Calculations on the gas-phase abstraction Ir(acac)(cod) + CH3 → Ir(cyclo[CH2CH2CHCHCH2CHCHCH])(acac) + CH4 (acac: acetylacetonate, cod: 1,5-cyclooctadiene) with ωB97M-V//ωB97X-D3(BJ) (remark: this method missed its lab check on activation energies) yield an enthalpy barrier at 298 K with respect to the free reactants on the doublet potential energy surface of 36.0 kJ mol⁻¹.

With PW6B95-D3(BJ)//ωB97X-D3(BJ), we obtain for the gas-phase ligand exchange BBr3 + SiH2I2 → BBr2I + SiH2BrI (remark: not checked against measurements) a Δ‡H at 298 K (singlet PES, referenced to separated reactants) of 101.3 kJ mol⁻¹.

Calculations on the gas-phase protolysis Ni(Me-amd)2 + HCOOH → Ni(Me-amd)(HCOO) + HMe-amd (HMe-amd: N,N'-dimethylacetamidine, Me-amd: N,N'-dimethylacetamidinate) with r²SCAN-D4//ωB97X-D3(BJ) (remark: the same calculation in ωB97M-V missed its lab check on activation energies; the saddle lies below the separated products; spin-contaminated) yield a Δ‡H at 298 K (singlet PES, referenced to separated reactants) of -36.1 kJ mol⁻¹.

With PW6B95-D3(BJ)//ωB97X-D3(BJ), we obtain for the gas-phase abstraction Ti(CH3)2Cp2 + H → Ti(CH2)(CH3)Cp2 + H2 (remark: the same calculation in ωB97M-V missed its lab check on activation energies) an enthalpy barrier at 298 K with respect to the free reactants on the doublet potential energy surface of 9.7 kJ mol⁻¹.

With ωB97M-V//ωB97X-D3(BJ), we obtain for the gas-phase reaction MoO(CH$_{3}$O)$_{3}$Cl + CH$_{3}$OH → MoO(CH$_{3}$O)$_{4}$ + HCl (remark: this method missed its lab check on activation energies; the saddle lies below the separated products) a Δ‡H at 298 K (singlet PES, referenced to separated reactants) of 0.3 kJ mol⁻¹.

With PW6B95-D3(BJ)//ωB97X-D3(BJ), we obtain for the oxidative addition RhCl(PF3)(g) + HF(g) → RhHClF(PF3)(g) (remark: the same calculation in ωB97M-V missed its lab check on activation energies) a TS enthalpy relative to isolated reactants (triplet surface, T = 298 K) of 132.1 kJ mol⁻¹.

With CCSD(T)//ωB97X-D3(BJ), we obtain for the gas-phase reaction AlH(CH$_{3}$)I + HI → AlHI$_{2}$ + CH$_{4}$ (remark: the same calculation in ωB97M-V missed its lab check on activation energies; its basis overbinds saddles with such heavy atoms, so the barrier is probably too low) a Δ‡H at 298 K (singlet PES, referenced to separated reactants) of 17.2 kJ mol⁻¹.

Calculations on the gas-phase oxidative addition Mo(EtCp)2 + Si2H6 → Mo(EtCp)2(SiH3)2 with PBE0-D3(BJ)//ωB97X-D3(BJ) (remark: the same calculation in ωB97M-V missed its lab check on activation energies) yield a TS enthalpy relative to isolated reactants (triplet surface, T = 298 K) of 30.3 kJ mol⁻¹.